First-principles data

DFT-r2SCAN run on amorphous InGaZnO4 of low density (5.53 g/cm³), Zn atom (bonded to 4 O; 3.50 Å from the defect) at an O vacancy holding one H (charge +1; as H on metal; the missing O was bonded to 1 In, 1 Ga and 1 Zn; nearest metals Zn at 1.9 Å, In at 2.1 Å, Ga at 2.7 Å, Zn at 3.4 Å and Zn at 3.4 Å) (remark: not checked against measurements; a learned potential made the glass; includes a lasting rearrangement of the glass; without the cell's charged background, about 0.2 eV higher per unit of positive charge; with the core hole its sign may differ) finished: initial-state ΔBE(Zn 1s) vs. the Zn mean in the defect-free film = 0.14 eV, initial-state chemical shift of the Zn 1s XPS binding energy from the same atom's defect-free value = 0.01 eV